compound, symmetry, case, theory, remark, result
CH3NH2 adsorbate on W(110), -, -, detailed balance with unit sticking on r2SCAN+rVV10//rev-vdW-DF2, the same calculation in rev-vdW-DF2 missed its lab check on binding energies, log10 k_des(200 °C) in s⁻¹ 1.2; log10 k_des(300 °C) in s⁻¹ 3.8; log10 k_des(400 °C) in s⁻¹ 5.6
the reaction CHNH* → HCN* + H* on Si-terminated Mo3Si(110), -, -, optB88-vdW//rev-vdW-DF2, the same calculation in rev-vdW-DF2 missed its lab check, "ETS − EIS, with the adsorbed reactant as initial state 1.38 eV"
wurtzite AlN, P63mc, "As on Al's site, neutral", HSE06 hybrid DFT, -, As-N bond length (3 nearest N atoms) 1.92 Å; As–N bond-stretching stiffness for each of the 3 N atoms closest to As 10.0 eV/Å²; interatomic distance r(As–N) to the 4th closest N atom 2.69 Å; As–N stretching force constant for the 4th nearest N atom 0.6 eV/Å²
α-cristobalite SiO2(101) with 4.9 single silanols per nm², -, "Cl atom (in Cl2HHfSe; bonded to Hf; one of 2 alike) of the adsorbed product of the step O-HfCl3* + H2Se → O-HfCl2(SeH)* + HCl (earlier: HfCl4 binds at O-H and loses Cl as HCl), coverage 0.61 per nm²", r2SCAN ΔSCF on r2SCAN+rVV10 geometries, "its lab check passed, but had no case like this; the product may have lower forms", "Cl 2p3/2 BE (vs. E_vac of the adsorbate-free surface, one-point calibration to experiment) 204.62 eV"